Calculated properties

orthorhombic intermetallic Sr2CaRh (space group Cmcm) / r2SCAN+rVV10 / mean Bader basin volume V_Bader of Sr 27.2 Å^3 / mean Bader basin volume V_Bader of Ca 30.7 Å^3 / mean Bader basin volume V_Bader of Rh 52.4 Å^3
triclinic C18H24Cl2N4O2 (space group P-1) / r2SCAN+rVV10 / cell volume per atom 9.0 A^3/atom